Calculated properties

formula; symmetry; theory; result
cesium lithium scandium fluoride (Cs2LiScF6); Fm-3m; r2SCAN; formation energy -3.57 eV per atom
copper zinc iron sulfide (Cu15Zn20FeS36); P3m1; r2SCAN; net magnetic moment 0.05 μB per atom